Simulation summary

[DFT-r2SCAN] triclinic CeCu3Gd11O24Sr (P1, No. 1): volume = 13.9 Å³ per atom
[DFT-r2SCAN] orthorhombic La2O6Te (P212121, No. 19): volume = 15.1 Å³ per atom
[DFT-r2SCAN] tetragonal NbRe4V3 (I4/mmm, No. 139), (314) surface plane: surface energy = 3.52 J/m²
[DFT-r2SCAN] tetragonal CsIr12Sc4Sn2Zn2 (I4/mmm, No. 139): formation energy = -0.52 eV per atom